DFT results

CrP₂O₇ [P2₁]
functional: r²SCAN+rVV10
net magnetic moment μ: 0.20 Bohr magnetons per atom